Calculated properties

- AlTaO4 in Cmc21, at 5 GPa: r²SCAN (remark: doubtful) mean electron mass 2.09 m_e
- CdSnO3 in R32, in the unit cell of ZnSnO3: vdW-DF-cx mean electron mass 0.20 m_e